DFT results

We ran optB88-vdW+U on CoIr₃Sb₄TeSe₃ (space group R3) (remark: doubtful: it includes the strain energy of another functional's geometry) and found that its E_mix (ref. Ir₄Sb₄TeSe₃ and Co₄Sb₄TeSe₃, both R3) is 13.57 meV atom⁻¹.